Simulation summary

* Sr₂HfRuO₆ (100) in I4/m, #87, 8.5 Å film: PBE (remark: doubtful: differences from other cells or methods may come from unequal k-meshes, smearings or other settings) largest spin moment on one atom 1.039 μB
* SnO2 in P3221, (0001) surface, 6.4 Å film: optB88-vdW (remark: doubtful: this method may have relaxed the cell to another structure than the given one) surface energy 1.29 J/m²